Calculated properties

| Compound | System | Theory | Remark | Result |
|---|---|---|---|---|
| amorphous phase of In-Ga-Zn-O with 1:4:1 cation stoichiometry | O atom (bonded to 2 Ga and 1 Zn; 2.98 Å from the defect) (the higher in shift of 2 such) at an O vacancy holding one H (charge +1; as H on metal; the missing O was bonded to 2 Ga and 1 Zn; nearest metals Ga at 1.9 Å, Ga at 1.9 Å, Zn at 2.3 Å, Zn at 3.6 Å and Zn at 3.7 Å) | r2SCAN | not checked against measurements; a learned potential made the glass; without the cell's charged background, about 0.2 eV higher per unit of positive charge; with the core hole its sign may differ | initial-state chemical shift of the O 1s binding energy from its mean in the defect-free film 0.35 eV; ΔE_B(O 1s, initial state) with respect to the same site in the defect-free cell 0.34 eV |
| amorphous oxide of Ga and Zn in the atomic ratio 1:5 | O atom (bonded to 4 Zn; 3.44 Å from the defect) at an O vacancy holding two H (charge +2; as one H on metal and a hydroxyl; the missing O was bonded to 4 Zn; nearest metals Zn at 1.9 Å, Zn at 2.0 Å, Zn at 2.4 Å, Zn at 2.7 Å and Zn at 3.5 Å) | r2SCAN | not checked against measurements; a learned potential made the glass; without the cell's charged background, about 0.2 eV higher per unit of positive charge; with the core hole its sign may differ | initial-state chemical shift of the O 1s binding energy from its mean in the defect-free film 0.33 eV; ΔE_B(O 1s, initial state) with respect to the same site in the defect-free cell 0.20 eV |
| amorphous phase of In-Ga-Zn-O with 2:3:1 cation stoichiometry | O atom (bonded to 3 Ga; 3.87 Å from the defect) at interstitial H (charge -1; as a hydroxyl; nearest metals Ga at 2.3 Å, Zn at 2.5 Å, Zn at 2.8 Å, Ga at 2.9 Å and In at 2.9 Å) | r2SCAN | not checked against measurements; a learned potential made the glass; it may ionize in a larger cell; metals trap two of the electrons, and in HSE06 such forms are almost never as stable as charge +1; without the cell's charged background, about 0.2 eV higher per unit of positive charge; with the core hole its sign may differ | initial-state chemical shift of the O 1s binding energy from its mean in the defect-free film 0.43 eV; ΔE_B(O 1s, initial state) with respect to the same site in the defect-free cell 0.19 eV |
| InGaZnO4 (amorphous, quench rate = 3 K/ps) | O atom (bonded to 3 In and 1 Ga; 2.72 Å from the defect) at an O vacancy with one H 3.7 Å away (charge -1; as H on metal; the missing O was bonded to 1 In, 1 Ga and 2 Zn; the metals nearest to the vacant site are Ga at 1.2 Å, Ga at 1.7 Å, Ga at 2.8 Å, Zn at 3.0 Å and In at 3.3 Å) | r2SCAN | not checked against measurements; a learned potential made the glass; it may ionize in a larger cell; metals trap two of the electrons, and in HSE06 such forms are almost never as stable as charge +1; without the cell's charged background, about 0.2 eV higher per unit of positive charge; with the core hole its sign may differ | initial-state chemical shift of the O 1s binding energy from its mean in the defect-free film 0.31 eV; ΔE_B(O 1s, initial state) with respect to the same site in the defect-free cell 0.10 eV |
| amorphous oxide of Ga and Zn in the atomic ratio 5:1 | O atom (bonded to 2 Ga and 1 Zn; 3.08 Å from the defect) at an O vacancy with one H 2.1 Å away (charge -1; as H on metal; the missing O was bonded to 3 Ga; the metals nearest to the vacant site are Ga at 1.5 Å, Ga at 1.7 Å, Ga at 2.5 Å, Ga at 3.5 Å and Zn at 3.5 Å) | r2SCAN | not checked against measurements; a learned potential made the glass; metals trap two of the electrons; without the cell's charged background, about 0.2 eV higher per unit of positive charge; with the core hole its sign may differ | initial-state chemical shift of the O 1s binding energy from its mean in the defect-free film -0.09 eV; ΔE_B(O 1s, initial state) with respect to the same site in the defect-free cell 0.00 eV |
| amorphous phase of In-Ga-Zn-O with 10:1:1 cation stoichiometry | O atom (neighbours Zn at 2.12 Å (which has 5 O), In at 2.13 Å (6 O), In at 2.14 Å (6 O), In at 2.26 Å (4 O); 3.0 Å from the defect) at an O vacancy holding one H (charge -1; as H on metal; the missing O was bonded to 4 In; nearest metals In at 2.0 Å, In at 2.4 Å, Zn at 2.6 Å, In at 2.8 Å and In at 2.8 Å) | r2SCAN | not checked against measurements; a learned potential made the glass; it may ionize in a larger cell; metals trap two of the electrons, and in HSE06 such forms are almost never as stable as charge +1; includes a lasting rearrangement of the glass; without the cell's charged background, about 0.2 eV higher per unit of positive charge; with the core hole its sign may differ | initial-state chemical shift of the O 1s binding energy from its mean in the defect-free film 0.29 eV; ΔE_B(O 1s, initial state) with respect to the same site in the defect-free cell 0.57 eV |
| amorphous phase of In-Ga-Zn-O with 1:2:1 cation stoichiometry | O atom (of a hydroxyl; neighbours Zn at 1.98 Å (which has 4 O), Zn at 2.07 Å (4 O); H at 0.974 Å; 0.97 Å from the defect) at interstitial H (charge -1; as a hydroxyl; nearest metals Zn at 2.5 Å, Zn at 2.5 Å, Ga at 2.6 Å, Ga at 2.6 Å and Ga at 2.9 Å) | r2SCAN | not checked against measurements; a learned potential made the glass; metals trap two of the electrons, and in HSE06 such forms are almost never as stable as charge +1; includes a lasting rearrangement of the glass; without the cell's charged background, about 0.2 eV higher per unit of positive charge; with the core hole its sign may differ | initial-state chemical shift of the O 1s binding energy from its mean in the defect-free film 0.04 eV; ΔE_B(O 1s, initial state) with respect to the same site in the defect-free cell 0.12 eV |
| amorphous oxide of In and Ga in the atomic ratio 1:1 | O atom (bonded to 1 In and 2 Ga; 2.57 Å from the defect) at interstitial H (charge -1; as a hydroxyl; nearest metals Ga at 2.3 Å, Ga at 2.5 Å, In at 2.5 Å, In at 3.2 Å and In at 3.2 Å) | r2SCAN | not checked against measurements; a learned potential made the glass; metals trap two of the electrons, and in HSE06 such forms are almost never as stable as charge +1; includes a lasting rearrangement of the glass; without the cell's charged background, about 0.2 eV higher per unit of positive charge; with the core hole its sign may differ | initial-state chemical shift of the O 1s binding energy from its mean in the defect-free film -0.18 eV; ΔE_B(O 1s, initial state) with respect to the same site in the defect-free cell 0.07 eV |
| amorphous oxide of Ga and Zn in the atomic ratio 1:1 | O atom (bonded to 2 Ga and 1 Zn; 3.06 Å from the defect) at an O vacancy holding one H (charge +1; as H on metal; the missing O was bonded to 2 Ga and 1 Zn; nearest metals Ga at 1.8 Å, Zn at 2.1 Å, Ga at 2.8 Å, Zn at 2.9 Å and Ga at 3.2 Å) | r2SCAN | not checked against measurements; a learned potential made the glass; without the cell's charged background, about 0.2 eV higher per unit of positive charge; with the core hole its sign may differ | initial-state chemical shift of the O 1s binding energy from its mean in the defect-free film 0.18 eV; ΔE_B(O 1s, initial state) with respect to the same site in the defect-free cell 0.17 eV |
| amorphous In-Ga oxide (In:Ga = 1:2) | O atom (bonded to 1 In and 3 Ga; 2.74 Å from the defect) at an O vacancy holding one H (charge +1; as H on metal; the missing O was bonded to 1 In and 2 Ga; nearest metals Ga at 1.9 Å, In at 2.3 Å, Ga at 2.5 Å, Ga at 2.8 Å and Ga at 3.5 Å) | r2SCAN | not checked against measurements; a learned potential made the glass; without the cell's charged background, about 0.2 eV higher per unit of positive charge; with the core hole its sign may differ | initial-state chemical shift of the O 1s binding energy from its mean in the defect-free film 0.53 eV; ΔE_B(O 1s, initial state) with respect to the same site in the defect-free cell -0.05 eV |
| non-crystalline Ga2O3 | O atom (bonded to 3 Ga; 3.40 Å from the defect) at an O vacancy (charge 0; the missing O was bonded to 2 Ga; nearest metals Ga at 1.4 Å, Ga at 1.6 Å, Ga at 2.7 Å, Ga at 3.6 Å and Ga at 3.6 Å) | r2SCAN | not checked against measurements; a learned potential made the glass; with the core hole its sign may differ | initial-state chemical shift of the O 1s binding energy from its mean in the defect-free film 0.95 eV; ΔE_B(O 1s, initial state) with respect to the same site in the defect-free cell 0.04 eV |
| amorphous oxide of Ga and Zn in the atomic ratio 1:2 | O atom (bonded to 1 Ga and 3 Zn; 3.15 Å from the defect) (the lower in shift of 2 such) at an O vacancy (charge 0; the missing O was bonded to 1 Ga and 3 Zn; nearest metals Zn at 1.4 Å, Zn at 1.8 Å, Zn at 1.8 Å, Ga at 3.2 Å and Zn at 3.2 Å) | r2SCAN | not checked against measurements; a learned potential made the glass; includes a lasting rearrangement of the glass; with the core hole its sign may differ | initial-state chemical shift of the O 1s binding energy from its mean in the defect-free film -0.20 eV; ΔE_B(O 1s, initial state) with respect to the same site in the defect-free cell 0.10 eV |
| amorphous phase of In-Ga-Zn-O with 3:2:1 cation stoichiometry | O atom (bonded to 3 In and 1 Ga; to 3 In without the defect; 3.94 Å from the defect) at an O vacancy (charge +2; the missing O was bonded to 1 In and 2 Ga; nearest metals In at 2.3 Å, Ga at 2.3 Å, Ga at 2.4 Å, In at 2.9 Å and In at 3.4 Å) | r2SCAN | not checked against measurements; a learned potential made the glass; includes a lasting rearrangement of the glass; without the cell's charged background, about 0.2 eV higher per unit of positive charge; with the core hole its sign may differ | initial-state chemical shift of the O 1s binding energy from its mean in the defect-free film 0.69 eV; ΔE_B(O 1s, initial state) with respect to the same site in the defect-free cell 0.75 eV |
| amorphous oxide of In and Zn in the atomic ratio 5:1 | O atom (neighbours In at 2.06 Å (which has 4 O), In at 2.13 Å (6 O), In at 2.13 Å (6 O), In at 2.46 Å (6 O)), pristine, quenched model 5 | r2SCAN | not checked against measurements; a learned potential made the glass | initial-state chemical shift of the O 1s binding energy from its mean in the defect-free film 0.00 eV |
| amorphous oxide of In and Zn in the atomic ratio 2:1 | O atom (bonded to 2 In and 2 Zn; 3.69 Å from the defect) at interstitial H (charge -1; as H on metal; nearest metals In at 1.7 Å, Zn at 1.8 Å, In at 2.1 Å, In at 3.3 Å and In at 3.4 Å) | r2SCAN | not checked against measurements; a learned potential made the glass; usually not the lowest form at this charge; without the cell's charged background, about 0.2 eV higher per unit of positive charge; with the core hole its sign may differ | initial-state chemical shift of the O 1s binding energy from its mean in the defect-free film 0.23 eV; ΔE_B(O 1s, initial state) with respect to the same site in the defect-free cell -0.04 eV |
| amorphous phase of In-Ga-Zn-O with 5:1:3 cation stoichiometry | O atom (bonded to 4 In; 3.04 Å from the defect) at interstitial H (charge -1; as H on metal; nearest metals In at 2.0 Å, In at 2.0 Å, Zn at 2.6 Å, Zn at 3.0 Å and Ga at 3.2 Å) | r2SCAN | not checked against measurements; a learned potential made the glass; usually not the lowest form at this charge; without the cell's charged background, about 0.2 eV higher per unit of positive charge; with the core hole its sign may differ | initial-state chemical shift of the O 1s binding energy from its mean in the defect-free film 0.20 eV; ΔE_B(O 1s, initial state) with respect to the same site in the defect-free cell -0.07 eV |
| amorphous phase of In-Ga-Zn-O with 5:1:6 cation stoichiometry | O atom (bonded to 2 In and 1 Zn; 3.20 Å from the defect) at interstitial H (charge -1; as a hydroxyl; nearest metals Zn at 2.4 Å, In at 2.4 Å, Zn at 2.4 Å, In at 2.5 Å and Zn at 2.9 Å) | r2SCAN | not checked against measurements; a learned potential made the glass; the structure isn't a minimum in HSE06; it may ionize in a larger cell; metals trap two of the electrons, and in HSE06 such forms are almost never as stable as charge +1; without the cell's charged background, about 0.2 eV higher per unit of positive charge; with the core hole its sign may differ | initial-state chemical shift of the O 1s binding energy from its mean in the defect-free film -0.28 eV; ΔE_B(O 1s, initial state) with respect to the same site in the defect-free cell 0.07 eV |
| amorphous phase of In-Ga-Zn-O with 1:3:2 cation stoichiometry | O atom (bonded to 1 Ga and 2 Zn; 2.64 Å from the defect) at an O vacancy with one H 2.2 Å away (charge -1; as H on metal; the missing O was bonded to 3 Ga; the metals nearest to the vacant site are Ga at 1.6 Å, Ga at 1.6 Å, Ga at 2.5 Å, Ga at 3.2 Å and Ga at 3.3 Å) | r2SCAN | not checked against measurements; a learned potential made the glass; metals trap two of the electrons, and in HSE06 such forms are almost never as stable as charge +1; without the cell's charged background, about 0.2 eV higher per unit of positive charge; with the core hole its sign may differ | initial-state chemical shift of the O 1s binding energy from its mean in the defect-free film -0.45 eV; ΔE_B(O 1s, initial state) with respect to the same site in the defect-free cell -0.19 eV |
| amorphous phase of In-Ga-Zn-O with 3:1:1 cation stoichiometry | O atom (bonded to 3 In and 1 Zn; 2.92 Å from the defect) at interstitial H (charge -1; as H on metal; nearest metals In at 1.9 Å, In at 2.2 Å, Ga at 2.8 Å, Zn at 2.9 Å and In at 2.9 Å) | r2SCAN | not checked against measurements; a learned potential made the glass; usually not the lowest form at this charge; without the cell's charged background, about 0.2 eV higher per unit of positive charge; with the core hole its sign may differ | initial-state chemical shift of the O 1s binding energy from its mean in the defect-free film 0.19 eV; ΔE_B(O 1s, initial state) with respect to the same site in the defect-free cell -0.17 eV |
| amorphous In-Ga-Zn oxide (In:Ga:Zn = 4:1:1) | O atom (bonded to 1 In, 1 Ga and 1 Zn; 3.51 Å from the defect) at an O vacancy (charge +2; the missing O was bonded to 2 In and 1 Ga; nearest metals In at 2.5 Å, Ga at 2.6 Å, In at 2.6 Å, In at 3.2 Å and In at 3.5 Å) | r2SCAN | not checked against measurements; a learned potential made the glass; without the cell's charged background, about 0.2 eV higher per unit of positive charge; with the core hole its sign may differ | initial-state chemical shift of the O 1s binding energy from its mean in the defect-free film 0.03 eV; ΔE_B(O 1s, initial state) with respect to the same site in the defect-free cell 0.38 eV |
| amorphous phase of In-Ga-Zn-O with 2:1:1 cation stoichiometry | O atom (bonded to 3 In and 1 Zn; 2.75 Å from the defect) at an O vacancy (charge +2; the missing O was bonded to 2 In and 1 Ga; nearest metals In at 2.0 Å, In at 2.3 Å, Ga at 2.5 Å, In at 3.1 Å and In at 3.4 Å) | r2SCAN | not checked against measurements; a learned potential made the glass; includes a lasting rearrangement of the glass; without the cell's charged background, about 0.2 eV higher per unit of positive charge; with the core hole its sign may differ | initial-state chemical shift of the O 1s binding energy from its mean in the defect-free film 0.29 eV; ΔE_B(O 1s, initial state) with respect to the same site in the defect-free cell 0.41 eV |
| amorphous In-Ga-Zn oxide (In:Ga:Zn = 1:3:6) | O atom (bonded to 2 Ga and 1 Zn; 1.87 Å from the defect) at an O vacancy holding two H (charge +2; as one H on metal and a hydroxyl; the missing O was bonded to 1 Ga and 3 Zn; nearest metals Ga at 1.6 Å, Zn at 2.1 Å, Zn at 2.1 Å, Zn at 2.6 Å and In at 3.4 Å) | r2SCAN | not checked against measurements; a learned potential made the glass; without the cell's charged background, about 0.2 eV higher per unit of positive charge; with the core hole its sign may differ | initial-state chemical shift of the O 1s binding energy from its mean in the defect-free film 0.74 eV; ΔE_B(O 1s, initial state) with respect to the same site in the defect-free cell 0.27 eV |
| amorphous phase of In-Ga-Zn-O with 3:1:2 cation stoichiometry | O atom (bonded to 2 In, 1 Ga and 1 Zn; 3.37 Å from the defect) at interstitial H (charge -1; as a hydroxyl; nearest metals Ga at 2.6 Å, In at 2.7 Å, In at 2.7 Å, Zn at 2.8 Å and Zn at 2.8 Å) | r2SCAN | not checked against measurements; a learned potential made the glass; metals trap two of the electrons, and in HSE06 such forms are almost never as stable as charge +1; includes a lasting rearrangement of the glass; without the cell's charged background, about 0.2 eV higher per unit of positive charge; with the core hole its sign may differ | initial-state chemical shift of the O 1s binding energy from its mean in the defect-free film 0.73 eV; ΔE_B(O 1s, initial state) with respect to the same site in the defect-free cell -0.27 eV |
| amorphous In-Zn oxide (In:Zn = 1:5) | O atom (neighbours Zn at 1.90 Å (which has 4 O), Zn at 1.92 Å (4 O), Zn at 2.00 Å (3 O), Zn at 2.00 Å (4 O); 2.61 Å from the defect) at an O vacancy (charge 0; the missing O was bonded to 4 Zn; nearest metals Zn at 1.6 Å, Zn at 1.7 Å, Zn at 1.8 Å, Zn at 2.5 Å and In at 3.0 Å) | r2SCAN | not checked against measurements; a learned potential made the glass; it may ionize in a larger cell; with the core hole its sign may differ | initial-state chemical shift of the O 1s binding energy from its mean in the defect-free film 0.15 eV; ΔE_B(O 1s, initial state) with respect to the same site in the defect-free cell 0.33 eV |